- indium zinc oxide (amorphous, 5 In per 1 Zn), O atom (bonded to 2 In and 2 Zn; 3.35 Å from the defect) at an O vacancy (charge 0; the missing O was bonded to 2 In and 2 Zn; nearest metals In at 1.6 Å, Zn at 1.9 Å, In at 2.2 Å, Zn at 2.7 Å and In at 3.8 Å): HSE06 on r²SCAN geometries (remark: such values missed their lab check; a learned potential made the glass; it may ionize in a larger cell) NQCC C_Q for ¹⁷O 2.17 MHz
- amorphous In-Zn oxide (In:Zn = 2:1), O atom (bonded to 3 In; to 4 In without the defect; 2.35 Å from the defect) at an O vacancy (charge +2; the missing O was bonded to 3 In; nearest metals In at 2.0 Å, In at 2.5 Å, In at 3.4 Å, In at 3.5 Å and In at 3.7 Å): HSE06 on r²SCAN geometries (remark: such values missed their lab check; a learned potential made the glass) NQCC C_Q for ¹⁷O 5.48 MHz